formula  system  method  height gained by the fluorine atom after 4.15 fs [angstrom]  height gained by the fluorine atom after 8.45 fs [angstrom]  height gained by the fluorine atom after 12.41 fs [angstrom]  height gained by the fluorine atom after 18.17 fs [angstrom]  height gained by the fluorine atom after 26.01 fs [angstrom]  height gained by the fluorine atom after 34.91 fs [angstrom]
rearranged form of bare monoclinic HfO2(001), then modified (O replaced by 2 F: 8.5 per nm²)  recoil ejection of F from the surface, kick along the outward normal to the F atom, which has 3 F-Hf bonds to the surface and lies 2.54 Å below the highest atom, 1.06 nm² cell at 0 K, one trajectory after a recoil of 16.88 eV  r2SCAN molecular dynamics  0.54  1.08  1.52  2.02  2.55  3.04